ZnWO4 (P2/c), +2% biaxial strain in the (100) plane, other dimensions held by PBE → E_strain 8.147 meV/atom, half-trace of the in-plane stress tensor (compression negative) 5.834 GPa
β-nickel monoaluminide, under uniaxial strain of -1.6% in the [001] direction by EAM (force field) → E_strain 0.731 meV/atom, σ_uniaxial (tensile > 0) -1.376 GPa
SiGe₃ (#115), +3.6% (001) biaxial strain by r2SCAN → E_strain 25.27 meV/atom, half-trace of the in-plane stress tensor (compression negative) 4.830 GPa
Ge₃Si₃N₈ (#159), +3% biaxial strain parallel to (0001), zero out-of-plane strain by MACE-MPA-0 (machine-learned potential) → E_strain 26.55 meV/atom, half-trace of the in-plane stress tensor (compression negative) 11.38 GPa
TaW2Mo (P2/m), +0.75% biaxial strain in the (001) plane by EAM (force field) → E_strain 2.612 meV/atom, half-trace of the in-plane stress tensor (compression negative) 3.402 GPa
cadmium oxide (#216), -1% (110) biaxial strain by MACE-MPA-0 (machine-learned potential) → E_strain 1.112 meV/atom, half-trace of the in-plane stress tensor (compression negative) -1.025 GPa
Fe2HfSi2 (Pbcm), -1.5% biaxial strain in the (100) plane by MACE-MPA-0 (machine-learned potential) → E_strain 7.251 meV/atom, half-trace of the in-plane stress tensor (compression negative) -6.285 GPa
Sc2AlBiO6 (R3), -1% biaxial strain in the (0001) plane by PBEsol → E_strain 2.669 meV/atom, half-trace of the in-plane stress tensor (compression negative) -3.665 GPa